Calculated properties

At the PET-OMat-S (machine-learned potential) level, CoPt2Ni (Cmmm) (+1.5% biaxial strain in the (100) plane, other dimensions held) (remark: not the ground state) shows a total energy per atom referenced to zero strain of 8.179 meV/atom and a half-trace of the in-plane stress tensor (compression negative) of 6.363 GPa. At the WC level, PbZnZr2O6 (P4/mmm) shows a calculated minimum vertical band gap of 0.240 eV. At the DFT-PBEsol level, intermetallic RuFe2Ni (P4/mmm) (+1% strain applied along the [001] axis) shows an electronic DOS in a window of about ±0.2 eV centered on the Fermi energy of 1.296 states/eV per atom, a mean Fermi speed of 2.196 10⁵ m/s, a spin polarisation of the electronic states near the Fermi level of -15.61 %, a maximum atom-resolved spin moment of 2.269 μ_B, a total energy per atom referenced to zero strain of 0.958 meV/atom and a uniaxial stress σ (positive in tension) of 1.958 GPa. According to DFT-PBEsol, the barium iron sulfide BaFe2S4 (P6322) (+2% strain applied along the [11-20] axis) has a maximum atom-resolved spin moment of 2.724 μ_B, a total energy per atom referenced to zero strain of 1.154 meV/atom and a uniaxial stress σ (positive in tension) of 0.837 GPa.